SrZn2 (P6/mmm), Ag substituting for Zn, 1 in 24 | HSE06 hybrid DFT | electronic density of states near the Fermi level (within about 0.4 eV) 0.601 states/eV per atom